Computed values

formula  system  method  remark  result
bare Cu(100)  reaction MoCl5 → MoCl4* + Cl* at a full inhibitor layer of (dimethylamino)trimethylsilane (bound by SiMe3(NMe2) → SiC5H14N* + ½ H2; 2.0 per nm²), less one molecule per cell,, 1.01 nm² cell, gas at 10 Pa  transition-state theory on rev-vdW-DF2//r2SCAN+rVV10  not checked against measurements; the product can fall back, so it assumes a further step that takes 1 s; with estimated vibrations  log10 of the net rate per site in s⁻¹ at 250 °C, ignoring competing reactions -1.0; log10 of the net rate per site in s⁻¹ at 400 °C, ignoring competing reactions -0.6; log10 of the net rate per site in s⁻¹ at 550 °C, ignoring competing reactions -0.4
pristine TiN(100)  reaction [C7H5O2]* + Ru(tmm)(CO)3 → [C7H5O2]Ru(tmm)(CO)2* + CO (Ru(tmm)(CO)3 = tricarbonyl(trimethylenemethane)ruthenium) at a full inhibitor layer of benzoic acid (bound by PhCOOH → C7H5O2* + ½ H2; 5.6 per nm²), less one molecule per cell,, 1.78 nm² slab cell, gas phase at 10 Pa  transition-state theory on r2SCAN+rVV10  not checked against measurements; from a constrained structure, not a true saddle; the final products' energy is unknown; with estimated vibrations  log10 of the net rate per site in s⁻¹ at 150 °C, ignoring competing reactions -82.1; log10 of the net rate per site in s⁻¹ at 250 °C, ignoring competing reactions -66.9; log10 of the net rate per site in s⁻¹ at 350 °C, ignoring competing reactions -56.5
bare Pt(111)  H2 adsorbed on a full inhibitor layer of pyridine (bound by pyridine → C5H4N* + ½ H2; 4.2 per nm²), 1.67 nm² cell  transition-state theory on optB88-vdW//r2SCAN+rVV10  r2SCAN+rVV10 missed its lab check on layers' densities and losses  log10(k_des/s⁻¹) for molecular desorption at 150 °C 12.9; log10(k_des/s⁻¹) for molecular desorption at 250 °C 12.8; log10(k_des/s⁻¹) for molecular desorption at 350 °C 12.8; log10(k_des/s⁻¹) for molecular desorption at 450 °C 12.7
amorphous SiO₂ surface with an OH density of 4.1 nm⁻²  tris(cyclopentadienyl)lanthanum adsorbed on a full inhibitor layer of (dimethylamino)trimethylsilane (bound by SiMe3(NMe2) + H* → SiC3H9* + C2H7N; 2.8 per nm²), less one molecule per cell,, 1.45 nm² slab cell, gas phase at 10 Pa  transition-state theory on optB88-vdW//r2SCAN+rVV10  not checked against measurements; one patch of a glass that a learned potential made; the slab has a lower form; with estimated vibrations  common logarithm of the fraction of sites occupied by the intact molecule at equilibrium at 250 °C, disregarding reactions -2.2